DFT-PBEsol gives the neutral carbon interstitial in A15 niobium-germanium (Pm3̄n) (supercell size: 32 atoms) a density of states within about 0.4 eV of the Fermi level of 0.889 states/eV per atom.